| Compound | Space group | Case | Theory | Remark | Result |
|---|---|---|---|---|---|
| intermetallic InGa₂Sn | P4/nmm, #129 | neutral missing tin atom, 32-atom supercell | PBEsol | doubtful | DOS within ~0.4 eV of E_F 0.516 states/eV per atom |
| intermetallic Mg₃YRhNi₇ | Cm, #8 | cadmium substitutional on magnesium (next to 1 Mg, 9 Ni, 3 Rh and 3 Y), substituted fraction x = 1/9 | HSE06 | - | DOS within ~0.4 eV of E_F 0.637 states/eV per atom |
| intermetallic Mo₂Ru₃Co₂ | P3m1, #156 | titanium substitutional on molybdenum (site 1 of 4), Ti doping level: 25% | PBEsol | - | DOS within ~0.4 eV of E_F 1.055 states/eV per atom; spin polarisation near the Fermi level -8.93 %; maximum local spin moment 1.546 Bohr magnetons |
| Hf4PdCu | Cmmm | neutral Cu vacancy, 36-atom cell | PBEsol | - | DOS within ~0.4 eV of E_F 0.664 states/eV per atom |
| Ge₆Si₅C | Pm, #6 | arsenic substitutional on germanium (site 2 of 6), substituted fraction x = 1/12 | HSE06 | - | DOS within ~0.4 eV of E_F 0.104 states/eV per atom |
| In2AlN2P | Pm | Se substituting for P (next to 4 In), 1 in 4 | PBEsol | - | DOS within ~0.4 eV of E_F 0.159 states/eV per atom |
| SrLaRu₂Ge₂ (strontium lanthanum ruthenium germanide) | P4mm, #99 | neutral ruthenium-on-lanthanum antisite defect, 24-atom supercell | AM05 | - | DOS within ~0.4 eV of E_F 0.772 states/eV per atom |
| LuCuSi (lutetium copper silicide) | P6₃/mmc, #194 | yttrium substitutional on lutetium, substituted fraction x = 1/8 | r²SCAN+SOC | - | DOS within ~0.4 eV of E_F 0.343 states/eV per atom |
| intermetallic Pd₅In | R32, #155 | zinc substitutional on palladium (next to 2 In and 10 Pd), substituted fraction x = 1/20 | PBEsol | doubtful | DOS within ~0.4 eV of E_F 0.727 states/eV per atom |
| pyrite-type ruthenium dioxide | - | copper substitutional on ruthenium, substituted fraction x = 1/8 | r2SCAN | - | DOS within ~0.4 eV of E_F 0.566 states/eV per atom |
| FePd2Cu | P4/mmm | - | r2SCAN | - | DOS within ~0.4 eV of E_F 0.578 states/eV per atom; spin polarisation near the Fermi level -56.26 %; maximum local spin moment 3.366 Bohr magnetons |
| nickel monoaluminide | I4₁/amd, #141 | - | PBEsol | - | DOS within ~0.4 eV of E_F 0.277 states/eV per atom |
| TaSn₃S₆Se₂ | - | neutral missing sulfur atom (site 3 of 6) in a sheet, 36-atom supercell | r2SCAN | - | DOS within ~0.4 eV of E_F 0.204 states/eV per atom |
| Co₂AgS₄ (cobalt silver sulfide) | I4₁/amd, #141 | - | N12 | - | DOS within ~0.4 eV of E_F 0.514 states/eV per atom |
| TiAl | P3m1 | neutral Al interstitial, 40-atom cell | r2SCAN | - | DOS within ~0.4 eV of E_F 0.771 states/eV per atom |
| Hf₅Si₃ (hafnium silicide) | P6₃/mcm, #193 | indium substitutional on silicon, substituted fraction x = 1/12 | PBEsol | - | DOS within ~0.4 eV of E_F 0.487 states/eV per atom |